Calculated properties

SbS in P63mc by rVV10 (remark: doubtful) -> D(E) averaged from about 0.2 eV below to about 0.2 eV above EF 0.766 states/eV per atom, average Fermi velocity 4.666 10⁵ m/s
CoPt3 in P4/mmm by LDA -> D(E) averaged from about 0.2 eV below to about 0.2 eV above EF 1.204 states/eV per atom, average Fermi velocity 3.687 10⁵ m/s, near-EF spin polarization -11.63 %, highest spin moment of any atom 1.855 μB; vs experiment: CoPt3 (Cu3Au type, Pm-3m): ordered moment 1.64 μB (for Co, atomically ordered)
V8W in I4/mmm by HSE -> V/N 13.4 Å³/atom
Ag2HgGeTe4 in Pmn2_1 by MACE-MPA-0 (machine-learned potential) -> ΔEf -0.14 eV atom⁻¹